Calculated properties

Compound	Space group	Method	Second-order elastic constant C11 [GPa]	Second-order elastic constant C12 [GPa]	Second-order elastic constant C13 [GPa]	Second-order elastic constant C33 [GPa]	Second-order elastic constant C44 [GPa]	Second-order elastic constant C66 [GPa]
Al3GaPt4Y2	P-4m2, No. 115	r2SCAN meta-GGA	155	138	127	183	55.3	40.7